formula & symmetry & case & method & remark & result \\
\hline
O vacancy in a stack of amorphous HfO2 sandwiched between W(110) electrodes, with an excess of 6.2 O per nm² & - & interface 1, a-HfO2 side, 5.7 Å from the electrode's surface plane, site bonded to 4 Hf, 8.8×10¹³ /cm² & DFT-r2SCAN & one site in one model; includes another atom's leaving its site & change in the electrode's Bader electron count caused by the defect 0.80; shortest distance between Hf atoms across the vacancy 3.68 Å \\
gas-phase reaction BiMe2(nPr) → BiMe2 + nPr & - & - & PBE0-D3(BJ) & not checked against measurements & bond dissociation enthalpy at 298 K 196.3 kJ/mol; ΔS_rxn at 298 K and 1 bar 181 J/(mol K) \\
O vacancy in amorphous Al2O3 stack with W(110) electrodes & - & interface #2, 1.3 Å from the electrode's outermost atomic layer, first shell of 1 Al and 3 W, 8.8×10¹³/cm² & DFT-PBEsol & one site in one model; only its sign was checked against measurements & Δφbn (positive if EWF rises) -0.04 eV \\
tantalum (Ta) & Im-3m, #229 & tensile loading in the [110] direction, uniaxial stress state & RPBE & past the first instability in r2SCAN & true stress σ at a tensile strain of 10% 13.0 GPa; true stress σ at a tensile strain of 12.5% 16.5 GPa; true stress σ at a tensile strain of 15% 20.3 GPa; true stress σ at a tensile strain of 17.5% 23.4 GPa; true stress σ at a tensile strain of 20% 25.9 GPa; true stress σ at a tensile strain of 22.5% 27.7 GPa \\
gaseous MoCl(NCMe)2 & - & name: bis(acetonitrile)chloromolybdenum & binary-encounter-Bethe (BEB) theory on Hartree-Fock orbitals with an ωB97M-V threshold & not checked against measurements; Hartree-Fock's electronic state may differ from DFT's & Maxwellian-averaged ionization rate coefficient at an electron temperature of 2 eV 1.7e-15 m³/s; Maxwellian-averaged ionization rate coefficient at an electron temperature of 3 eV 8.7e-15 m³/s; Maxwellian-averaged ionization rate coefficient at an electron temperature of 5 eV 4.1e-14 m³/s; Maxwellian-averaged ionization rate coefficient at an electron temperature of 10 eV 1.7e-13 m³/s \\
[GaF6]3- (solvent: water) & - & singlet octahedral complex & ωB97M-V/SMD//B3LYP-D4 with no outer waters & - & highest occupied molecular orbital (HOMO) energy -10.710 eV; lowest unoccupied molecular orbital (LUMO) energy (state may be diffuse) 0.979 eV; solvation free energy (continuum model) -1919.2 kJ/mol; μ (center-of-mass origin) 0.01 D \\
bare W(110) & - & reaction AlMe3 → AlMe2* + Me* (AlMe3 = trimethylaluminium) at a full inhibitor layer of bis(dimethylamino)dimethylsilane (bound by SiMe2(NMe2)2 → SiC4H12N* + C2H6N*; 1.3 per nm²), less one molecule per cell,, 1.48 nm² cell & r2SCAN+rVV10 & not checked against measurements & final-state energy with products adsorbed, relative to reactants at infinite separation -2.48 eV \\
clean Ru(0001) & - & reaction Hf(NMe2)4 → Hf(NMe2)3* + NMe2* (Hf(NMe2)4 = tetrakis(dimethylamido)hafnium) at a full inhibitor layer of 1,2,4-triazole (bound by triazole → C2H3N3*; 3.8 per nm²), A = 1.57 nm², P = 10 Pa & transition-state theory on optB88-vdW//r2SCAN+rVV10 & not checked against measurements; an unconfirmed saddle; the inhibitors move aside, over an unknown barrier; the product can fall back, so it assumes a further step that takes 1 s; with estimated vibrations & lg(r_net / s⁻¹) per site, competing pathways excluded, T = 150 °C -20.7; lg(r_net / s⁻¹) per site, competing pathways excluded, T = 250 °C -20.6; lg(r_net / s⁻¹) per site, competing pathways excluded, T = 350 °C -20.5 \\